First-principles data

Task: estimate the r2SCAN result for 4Hb-tantalum disulfide.
Answer: calculated band gap 0.0 eV

Q: What does HSE06 give for ordered Ba0.25Sr1.75Ti3O8 in Cm?
A: The formation energy is -3.2 eV per atom.

Q: What does r2SCAN give for Pu2In in P63/mmc?
A: The magnetic moment per atom is 0.0 μ_B/atom.

Task: estimate the the study of a molecule's splitting in DFT (r²SCAN, on a path from the gas that only a learned potential relaxed) result for the (100) surface of YRh3C in Pm-3m (remark: on the YRh side of (100)).
Answer: r2SCAN H2(g) dissociative chemisorption barrier 0 eV

Task: estimate the r2SCAN result for Ca4Ta2O9(0001) in P-3c1.
Answer: electron affinity at the semilocal level -1.30 eV and ionization potential (semilocal DFT) 3.81 eV

Task: estimate the r2SCAN result for Ca8Mg8(NO4)(AsO4)7F8 in C2.
Answer: ρ 3.73 g/cm^3, formation energy ΔE_cp relative to the most competing phases 30 meV per atom and cohesive energy 5.02 eV per atom

Task: estimate the r²SCAN+rVV10, harmonic result for ScAsTe in P4/nmm.
Answer: frequency of the lowest-lying optic mode at the Brillouin-zone centre (r²SCAN, imaginary taken as negative) 72 1/cm, highest Γ-point phonon frequency without LO-TO splitting (r2SCAN) 225 1/cm, lowest cell-doubling phonon frequency (r2SCAN, negative if imaginary) 44 1/cm, r2SCAN most negative phonon frequency (0 if no imaginary modes) 0 1/cm, r²SCAN maximum phonon frequency ω_max 240 1/cm and mean vibrational frequency from the r²SCAN functional 146 1/cm

Q: What does r2SCAN give for AgAu5 in C2/m?
A: The G is 23 GPa and the elastic modulus (E) is 66 GPa.

Q: What does HSE06 give for Zr3WN6 in Cmc2_1?
A: The calculated band gap is 2.6 eV.

Q: What does r²SCAN+rVV10 give for LaPdI in P-3m1?
A: The formation energy is -1.2 eV per atom.

Task: estimate the r2SCAN result for Zr10ReSb5 in I422.
Answer: ρ 8.08 g/cm^3, formation energy ΔE_cp relative to the most competing phases 18 meV per atom, cohesive energy 5.53 eV per atom and N(E_F) 0.65 per eV per atom

Task: estimate the r2SCAN result for Ta16AgC8As7 in P-6m2.
Answer: formation energy -0.6 eV per atom